First-principles data

r²SCAN with spin–orbit coupling predicts that rubidium scandium oxide (RbScO₂) [P6₃/mmc] has an Eg (r2SCAN+SOC) of 4.00 eV. r²SCAN with spin–orbit coupling predicts that cerium uranium nitride (Ce₃UN₆) [R3̄] has an Eg (r2SCAN+SOC) of 1.28 eV. r²SCAN with spin–orbit coupling gives NiH₆I₂ [C2/m] an Eg (r2SCAN+SOC) of 0.67 eV. r²SCAN with spin–orbit coupling gives C₂₈H₃₀N₄O₁₄S₂ [P1̄] an Eg (r2SCAN+SOC) of 3.43 eV. r²SCAN with spin–orbit coupling predicts that CsAsBrF₃ [P1̄] has an Eg (r2SCAN+SOC) of 4.52 eV. r²SCAN with spin–orbit coupling gives β-moly disilicide [P6₂22] an Eg (r2SCAN+SOC) of 0.15 eV. r²SCAN with spin–orbit coupling predicts that rubidium palladium selenide (Rb₂Pd₃Se₄) [Fddd] has an Eg (r2SCAN+SOC) of 1.05 eV. r²SCAN with spin–orbit coupling predicts that yttrium silver zirconium sulfide (YAgZrS₄) [Imma] has an Eg (r2SCAN+SOC) of 0.89 eV. r²SCAN with spin–orbit coupling gives (NH₄)₂InF₅ [C2/c] an Eg (r2SCAN+SOC) of 5.92 eV. r²SCAN with spin–orbit coupling predicts that BaGa₂GeS₆ (BGGS) [P1] has an Eg (r2SCAN+SOC) of 3.17 eV. In experiments on BaGa2GeS6 (trigonal, R3), the band gap is 3.26 eV. r²SCAN with spin–orbit coupling predicts that K₂Pd(NO₃)₄ [P2₁/c] has an Eg (r2SCAN+SOC) of 2.34 eV. r²SCAN with spin–orbit coupling gives CsVOF₄ (cesium tetrafluorooxovanadate(V)) [Pnma] an Eg (r2SCAN+SOC) of 3.92 eV. r²SCAN with spin–orbit coupling gives CdTeF₆ [R3̄] an Eg (r2SCAN+SOC) of 3.56 eV. r²SCAN with spin–orbit coupling predicts that Ca2PbMgTe4 [P2/m] has an Eg (r2SCAN+SOC) of 1.88 eV. r²SCAN with spin–orbit coupling predicts that Mg₃[BPO₄(OH)₃]₂·6H₂O [P1̄] has an Eg (r2SCAN+SOC) of 5.96 eV. r²SCAN with spin–orbit coupling predicts that FrIO3 [R3m] has an Eg (r2SCAN+SOC) of 3.38 eV.